monoclinic Y2SeS2 [C2/m] was studied in PBEsol, where its mean electronic relative permittivity equals 6.742 and its long-wavelength refractive index (mean over directions) equals 2.596.
Sr3MgO [Pm-3m] was studied in r2SCAN (remark: doubtful), where its density of states within about 0.2 eV of the Fermi level equals 0.705 states/eV per atom.
Within revTPSS, tetragonal CuNiP [P4/nmm] is found to have a volume of 11.8 Å³/atom.
Within PET-MAD-S 1.6+D3(BJ) (machine-learned potential), trigonal AlSiP [P3m1] (-1.5% equibiaxial strain in (0001)) is found to have an energy relative to the unstrained cell of 5.466 meV/atom and a mean in-plane stress, positive in tension of -2.984 GPa.
Within MACE-MPA-0 (machine-learned potential), tetragonal HfCo2B2 [I4/mmm] is found to have a volume of 10.0 Å³/atom.
Within PBEsol, SrBi2ZrO6 [R3] (at 6 GPa) (remark: without LO-TO splitting) is found to have a highest zone-center phonon frequency of 632 cm-1.
Within rev-vdW-DF2, orthorhombic CoB [Pnma] is found to have a density of states within about 0.2 eV of the Fermi level of 0.217 states/eV per atom.
Within SevenNet-l3i5 (machine-learned potential), SrAg5Cd [I-4m2] is found to have a volume of 21.6 Å³/atom.
cubic CoV [Pm-3m] was studied in r2SCAN, where its density of states within about 0.2 eV of the Fermi level equals 0.503 states/eV per atom, its mean Fermi velocity equals 3.117 10⁵ m/s, its spin polarisation near the Fermi level equals 68.29 % and its largest spin moment on one atom equals 1.551 μB.
monoclinic BeCuGaS3 [Cm] was studied in PBEsol+D3(BJ), where its volume equals 16.6 Å³/atom.
Within LDA, tetragonal Ag2ZnCl4 [I-42m] (remark: doubtful: it relaxed to a cell whose proportions differ from the given one's by over 8%) is found to have a volume of 23.5 Å³/atom.
Within optPBE-vdW, trigonal MgZn5S4Se2 [P3m1] (+1% equibiaxial strain in (0001)) is found to have a volume of 22.3 Å³/atom.
scheelite-type CaWO4 was studied in DD-PBE0, where its calculated smallest direct gap equals 6.715 eV.
trigonal In4P2AsSb [P3m1] was studied in PET-OMat-S (machine-learned potential), where its shear modulus (Hill average) equals 22.34 GPa, its Young's modulus (Hill average) equals 57.86 GPa, its elastic constant C11 equals 76.36 GPa, its elastic constant C12 equals 32.61 GPa, its elastic constant C13 equals 28.50 GPa and its elastic constant C33 equals 92.38 GPa.
trigonal CsRb2I3 [P-3m1] was studied in PBEsol, where its static dielectric constant equals 5.4.
Within r2SCAN+SOC, triclinic BeZnPb2P2As2 [P1] is found to have a volume of 23.5 Å³/atom.
Within vdW-DF-cx, monoclinic PtS2Cl2 [C2/m] (under uniaxial strain of +2.4% in the [010] direction, other dimensions fixed) is found to have a calculated band gap of 0.68 eV.
tetragonal BaZrPt [P4/nmm] was studied in BLYP, where its volume equals 30.3 Å³/atom.
orthorhombic WNbSiN [Pmm2] was studied in AM05 (remark: doubtful: it includes the strain energy of another functional's geometry), where its formation energy equals -0.33 eV/atom.
orthorhombic InAl2N3 [Imm2] (-0.5% equibiaxial strain in (010)) was studied in r2SCAN, where its energy relative to the unstrained cell equals 0.814 meV/atom and its mean in-plane stress, positive in tension equals -1.966 GPa.
Within PBEsol+SOC, Ba2RuZnO6 [Fm-3m] (+1% uniaxial strain along [111]) (remark: not the ground state) is found to have a net magnetic moment of 0.20 μB/atom.
cubic LiTiPdIn [F-43m] was studied in HSE06, where its calculated band gap equals 0.84 eV.
tetragonal CaRuRhP2 [I-4m2] was studied in LAK, where its volume equals 16.1 Å³/atom.
cubic VZn3 [Pm-3m] was studied in PBEsol, where its density of states within about 0.2 eV of the Fermi level equals 0.474 states/eV per atom, its mean Fermi velocity equals 3.750 10⁵ m/s, its Drude plasma energy (mean over directions) equals 3.978 eV and its resistivity times mean free path, ρλ (mean over directions) equals 14.25 10⁻¹⁶ Ω m².